## GdPdBi in F-43m
PBE+D3 results
formation energy: -0.94 eV per atom

## Zn₂GeO₄ in R-3, No. 148
PBE0 results
formation energy: -1.68 eV per atom

## Rb₅Li₆B₁₁O₂₂ in C2, No. 5
vdW-DF-cx results
formation energy: -2.40 eV per atom

## LiEuPSe4 in Ama2
RPBE results
remark: it relaxed far from the starting structure
formation energy: -0.86 eV per atom

## CrB-type ScSi
BLYP results
formation energy: -0.70 eV per atom

## HoAu₃ in Pmmn, No. 59
HSEsol results
formation energy: -0.75 eV per atom

## CsYCdSe3 in Cmcm
r2SCAN+rVV10 results
formation energy: -1.61 eV per atom

## rhombohedral BiFeO₃ in R3c, No. 161
PBE+U results
formation energy: -1.57 eV per atom